The initial uptake of tetrakis(dimethylamido)hafnium after the inhibitor pivalic acid (100 Pa; a full layer wherever it stays) on pristine Cu(111) compared to a-SiO2 with a surface OH density of 4.1 per nm² (precursor partial pressure 10 Pa) was studied in transition-state theory on r2SCAN+rVV10 (no better than guessing on published processes) (remark: this method missed its lab check on sticking probabilities; first steps on ideal surfaces, not a film's selectivity; one patch of a glass that a learned potential made; the slab has a lower form; this approach missed its lab check on selectivity; uptake on Cu(111) is rough; uptake on SiO2 may be too high), where its base-10 logarithm of the uptake rate on Cu(111) relative to SiO2 at 150 °C equals -11.7 and its base-10 logarithm of the uptake rate on Cu(111) relative to SiO2 at 250 °C equals -9.0.